{"compound": "Co(CO)3(NO) adsorbed on bare Mo(110)", "system": "coverage 0.89 per nm², intact", "method": "r2SCAN+rVV10", "shortest bond from adsorbate Co to surface Mo [Å]": 2.56, "shortest bond from adsorbate O to surface Mo [Å]": 2.06, "shortest bond from adsorbate C to surface Mo [Å]": 2.19, "shortest bond from adsorbate N to surface Mo [Å]": 2.10, "largest change in Co-N bond length on adsorption [Å]": 0.248, "largest change in N-O bond length on adsorption [Å]": 0.211}